At the r²SCAN level, copper substituting for cobalt at the B20 CoSi(001)–O-terminated α-quartz SiO₂(0001) coincidence interface (substituting at the Co site of greatest compression, areal density one solute per 1.54 nm², 8:7 cell matching, rotation angle 0°, SiO₂ in-plane strains of 2.9% and 1.8%) (remark: not checked against measurements; an idealized interface, with no sites tried inside the SiO2; the partner has distorted; r2SCAN probably overstates its magnetism; the host has moments that may be an artifact; the interface was relaxed in a higher electronic state) shows an E_seg vs. substitutional solute in bulk CoSi (E_seg < 0: segregation favored) of 0.36 eV.